Computed values

We ran HSE06@PBE on a sheet of ZrS2 and found that its theoretical energy band gap is 2.21 eV.